We ran GGA-PBE on NaLiTaNbO6 (R3, rhombohedral) (remark: doubtful: it includes the strain energy of another functional's geometry) and found that its ΔH_mix relative to Li2TaNbO6 (R3) and Na2TaNbO6 (R3) is 16.41 meV atom⁻¹.